Simulation summary

TlKS3 [Cc], Se-for-S substitution (SeS) (next to 2 S), 1 out of 24
functional: hybrid DFT (HSE06)
lattice parameter along the a axis: 7.274 Å
length of lattice vector b: 10.37 Å
lattice parameter c: 7.421 Å
mean dopant-site bond length (CN = 2): 2.225 Å
ΔV/V (per-atom volumes): 0.323 %